Simulation summary

Compound	Symmetry	Case	Method	Result
Cu4Zn3	I4/mmm	Ga substituting for Zn (next to 6 Cu and 8 Zn), 1 in 15	r²SCAN+rVV10	near-Fermi-level density of states (DOS, window half-width ≈ 0.4 eV) 0.243 states/eV per atom
Ba2MgPd4Sb3	P-4m2	neutral Pd vacancy (site 1 of 3), 40-atom cell	vdW-DF2	near-Fermi-level density of states (DOS, window half-width ≈ 0.4 eV) 0.489 states/eV per atom
vanadium selenide V₅Se₄	#87	-	LDA	near-Fermi-level density of states (DOS, window half-width ≈ 0.4 eV) 0.791 states/eV per atom
As4 Nb1 Te4 V3	#5	-	r2SCAN	near-Fermi-level density of states (DOS, window half-width ≈ 0.4 eV) 0.509 states/eV per atom; spin polarisation in the vicinity of the Fermi level 48.41 %; highest spin moment of any atom 1.685 μB; enthalpy of mixing ΔH_mix from the Immm end members NbAsTe and VAsTe -5.731 meV atom⁻¹
Au-Cu-In-Sn compound AuCuInSn₃	#156	-	BEEF-vdW	near-Fermi-level density of states (DOS, window half-width ≈ 0.4 eV) 0.394 states/eV per atom
Mg-Ni-Al compound MgNi₄Al₈	#12	-	MGGAC	near-Fermi-level density of states (DOS, window half-width ≈ 0.4 eV) 0.303 states/eV per atom
Al1 Ga1 In1 Ir2 Pd1 Ta3	#6	-	PBEsol	near-Fermi-level density of states (DOS, window half-width ≈ 0.4 eV) 0.493 states/eV per atom; enthalpy of mixing ΔH_mix from the Amm2 end members Ta₃Ir₂PdGaAl₂ and Ta₃Ir₂PdGaIn₂ 4.224 meV atom⁻¹
Sr-Mg-Au-Al compound Sr₂MgAu₃Al₄	#21	-	PBEsol	near-Fermi-level density of states (DOS, window half-width ≈ 0.4 eV) 0.497 states/eV per atom
BaRh6Si4	P-6m2	Ge substituting for Si (9-fold site), 1 in 12	HSE12s	near-Fermi-level density of states (DOS, window half-width ≈ 0.4 eV) 0.265 states/eV per atom
hafnium titanium carbide Hf₂Ti₆C₅	#8	point defect V_Hf⁰ (3-fold site), 26 atoms/cell	r²SCAN+SOC	near-Fermi-level density of states (DOS, window half-width ≈ 0.4 eV) 0.545 states/eV per atom
PdAl3	P21/m	-	r2SCAN	near-Fermi-level density of states (DOS, window half-width ≈ 0.4 eV) 0.266 states/eV per atom
Sr-Mg-In compound SrMgIn₃	#119	-	r2SCAN	near-Fermi-level density of states (DOS, window half-width ≈ 0.4 eV) 0.246 states/eV per atom
hafnium niobium platinum sulfide HfNbPtS₆	#156	point defect Ptᵢ⁰, 36 atoms/cell	rMS-RPBEl	near-Fermi-level density of states (DOS, window half-width ≈ 0.4 eV) 0.259 states/eV per atom
Co2 Ga1 Ir2 Mn2 Si1	#115	point defect In_Ga, 1 out of 4	rev-vdW-DF2	near-Fermi-level density of states (DOS, window half-width ≈ 0.4 eV) 0.436 states/eV per atom; spin polarisation in the vicinity of the Fermi level 69.37 %; total magnetic moment per cell 36.02 μB; highest spin moment of any atom 3.290 μB
Mg3Y3RhCuZn	P3	neutral Rh-on-Mg antisite, 27-atom cell	optB88-vdW	near-Fermi-level density of states (DOS, window half-width ≈ 0.4 eV) 0.751 states/eV per atom
scandium hafnium indium carbide Sc₂HfInC	#123	point defect In_Sc⁰, 30 atoms/cell	PBEsol	near-Fermi-level density of states (DOS, window half-width ≈ 0.4 eV) 0.409 states/eV per atom
TaPd5Al	P4/mmm	-	mBEEF	near-Fermi-level density of states (DOS, window half-width ≈ 0.4 eV) 0.436 states/eV per atom
C15 NbCo₂	#227	-	HSE06	near-Fermi-level density of states (DOS, window half-width ≈ 0.4 eV) 0.871 states/eV per atom
CoAl5	P3m1	neutral N interstitial, 48-atom cell	PBEsol	near-Fermi-level density of states (DOS, window half-width ≈ 0.4 eV) 0.486 states/eV per atom; spin polarisation in the vicinity of the Fermi level -11.51 %; total magnetic moment per cell 3.513 μB; highest spin moment of any atom 0.546 μB
PdAsS	P213	-	r2SCAN	near-Fermi-level density of states (DOS, window half-width ≈ 0.4 eV) 0.426 states/eV per atom
tungsten boride WB₂	#166	-	PBEsol	near-Fermi-level density of states (DOS, window half-width ≈ 0.4 eV) 0.158 states/eV per atom
Ru-Al compound Ru₂Al₃	#139	point defect Ta_Ru, 1 out of 10	PBEsol	near-Fermi-level density of states (DOS, window half-width ≈ 0.4 eV) 0.296 states/eV per atom
SrPtGa3	I4mm	Ag substituting for Pt, 1 in 5	HSE06	near-Fermi-level density of states (DOS, window half-width ≈ 0.4 eV) 0.358 states/eV per atom
lanthanum cobalt silicide La₂Co₂Si	#166	point defect V_La⁰, 35 atoms/cell	PBEsol	near-Fermi-level density of states (DOS, window half-width ≈ 0.4 eV) 1.050 states/eV per atom